m-hafnium oxide, Fe at an interstitial site, charge +3, spin 3/2, about Ci symmetry, nucleus: Hf with 7 O at 2.04 to 2.29 Å, 3.8 Å from the atom with the most spin, mean of 2 alike | DFT-HSE06 (remark: hardly checked against measurements for such a metal; the isotropic part lacks core polarization) | ¹⁷⁷Hf HFC principal value Aii (lowest in magnitude) 1.02 MHz | principal component of A(¹⁷⁷Hf) with the second-largest magnitude 1.05 MHz | largest-magnitude principal value of the ¹⁷⁷Hf hyperfine tensor 1.46 MHz